{"formula": "Zr3Al8C8S2", "sg": "P-3m1", "xc": "r²SCAN", "density ρ [g/cm^3]": 3.81, "E_coh [eV/atom]": 5.99, "DOS at the Fermi level [per eV per atom]": 0.124}
{"formula": "Na2Pt2CuAg", "sg": "C2/m", "xc": "r²SCAN", "density ρ [g/cm^3]": 9.58, "energy relative to competing phases [meV per atom]": 20, "E_coh [eV/atom]": 3.62, "DOS at the Fermi level [per eV per atom]": 0.34}
{"formula": "Dy15Mg2I16Cl31", "sg": "P1", "xc": "optB86b-vdW", "density ρ [g/cm^3]": 4.32, "energy relative to competing phases [meV per atom]": 58}
{"formula": "Ag2Nb2O7", "sg": "R3m", "xc": "r²SCAN", "density ρ [g/cm^3]": 6.05, "energy relative to competing phases [meV per atom]": 90, "E_coh [eV/atom]": 5.32, "DOS at the Fermi level [per eV per atom]": 0.16}
{"formula": "KCu5Si3", "sg": "Cmcm", "xc": "r²SCAN", "density ρ [g/cm^3]": 5.22, "energy relative to competing phases [meV per atom]": 76, "E_coh [eV/atom]": 3.84, "DOS at the Fermi level [per eV per atom]": 0.30}
{"formula": "TiSiSb", "sg": "P4/nmm", "xc": "r²SCAN", "density ρ [g/cm^3]": 6.10, "energy relative to competing phases [meV per atom]": 51, "E_coh [eV/atom]": 4.44, "DOS at the Fermi level [per eV per atom]": 0.42}
{"formula": "La2EuZnO5", "sg": "I4/mcm", "xc": "r²SCAN", "density ρ [g/cm^3]": 7.22, "E_coh [eV/atom]": 5.87}
{"formula": "NaMgAlP2", "sg": "P21/c", "xc": "r²SCAN", "density ρ [g/cm^3]": 2.19, "energy relative to competing phases [meV per atom]": -31, "E_coh [eV/atom]": 3.42}